Simulation summary

Compound  Space group  Method  Result
monoclinic Ta3TiC3Si  Cm, No. 8  DFT-LDA  electronic density of states near the Fermi level (within about 0.4 eV) 0.335 states/eV per atom
orthorhombic Hg4ZnSe2Te3  Imm2, No. 44  PET-MAD-S 1.6 (machine-learned potential)  modulus of rigidity (Hill average) 13.91 GPa; modulus of elasticity (Hill average) 37.70 GPa; ν_VRH 0.356; longitudinal sound speed in the polycrystalline material 2.896 km s⁻¹; speed of sound (shear waves, polycrystal) 1.371 km s⁻¹; Debye temperature derived from elastic moduli 145.2 K